DFT results

Compound	Symmetry	Method	Remark	Result
InPdCoHf	P4/nmm	DFT (r2SCAN)	doubtful: it includes the strain energy of another functional's geometry	energy relative to the F-43m ordering -28.04 meV atom⁻¹
AlZnAgPd	P42/mmc	HSEsol	doubtful: it includes the strain energy of another functional's geometry	energy relative to the F-43m ordering 2.222 meV atom⁻¹
TiCoNiAl	P4222	WC	doubtful: it includes the strain energy of another functional's geometry	energy relative to the F-43m ordering 79.82 meV atom⁻¹
AlAgPdHf	P-42m	optB86b-vdW	doubtful: it includes the strain energy of another functional's geometry	energy relative to the F-43m ordering 1.983 meV atom⁻¹
MgLaYAl	P42/mmc	optB88-vdW	doubtful: it includes the strain energy of another functional's geometry	energy relative to the F-43m ordering 14.77 meV atom⁻¹
LiScPdGe	P4/nmm	RPA@r2SCAN	-	energy relative to the F-43m ordering 269.5 meV atom⁻¹
AlIrTcTa	P4/nmm	PET-MAD-S 1.6 (machine-learned potential)	-	energy relative to the F-43m ordering 35.97 meV atom⁻¹
AlCoIrMn	P4222	DFT-PBEsol	-	energy relative to the F-43m ordering 31.34 meV atom⁻¹; Poisson's ratio ν_H in the Hill approximation 0.309; longitudinal acoustic velocity (polycrystalline average) 5.685 km/s; transverse wave speed c_T in a polycrystalline solid 2.988 km/s; Θ_D (elastic) 429.4 K
NaCaIrH6	P4/nmm	DFT (r2SCAN)	-	energy relative to the F-43m ordering 9.024 meV atom⁻¹
CaLaAuGa	P4/nmm	DFT (r2SCAN)	doubtful	energy relative to the F-43m ordering 42.79 meV atom⁻¹
GaCoRuTa	P-43m	hybrid DFT (HSE06)	doubtful: it includes the strain energy of another functional's geometry	energy relative to the F-43m ordering -37.51 meV atom⁻¹
HfMnRhFe	P-42m	DFT (r2SCAN)	doubtful: it includes the strain energy of another functional's geometry	energy relative to the F-43m ordering 15.59 meV atom⁻¹
PtCoMnMg	P-42m	hybrid DFT (HSE06)	doubtful: it includes the strain energy of another functional's geometry	energy relative to the F-43m ordering 22.85 meV atom⁻¹
Ru6TiScB	P4/nmm	LAK	doubtful: it includes the strain energy of another functional's geometry	energy relative to the F-43m ordering -16.51 meV atom⁻¹
CsRbSnI6	P4/nmm	vdW-DF2	-	energy relative to the F-43m ordering -0.872 meV atom⁻¹